First-principles data

HSE06 on r2SCAN geometries gives Ti_Si at the C-core 90° Shockley partial in the basal plane of hexagonal SiC (silicon carbide) (space group P6_3mc, No. 186) (4H polytype, Burgers vector 1/3⟨1-100⟩, line along ⟨11-20⟩, glide plane (0001), core structure: glide set, with the double-period reconstruction, one defect per 12.3 Å of line) (remark: not checked against measurements) a ground-state charge of the core-segregated defect with E_F at the middle of the band gap of 0.00 e, a thermodynamically stable defect charge state in bulk, midgap Fermi level of 0.00 e, a (0/-2) transition level above the bulk valence band maximum for the defect at the dislocation core of 2.37 eV and an ε(0/-1) − E_VBM in the bulk of 3.00 eV.
HSE06 on r2SCAN geometries gives N substituting for Si at the Lomer dislocation in cubic Si (silicon) (space group Fd-3m, No. 227) (Burgers vector 1/2⟨110⟩, line along ⟨110⟩, glide plane (001), core structure: 5/7 ring, one defect per 15.4 Å of line) (remark: not checked against measurements; the crystal between the cell's cores is strongly sheared) a ground-state charge of the core-segregated defect with E_F at the middle of the band gap of 1 e, a thermodynamically stable defect charge state in bulk, midgap Fermi level of 0.00 e, an ε(+1/0) − E_VBM in the bulk of 0.45 eV and an ε(0/-1) − E_VBM in the bulk of 0.94 eV.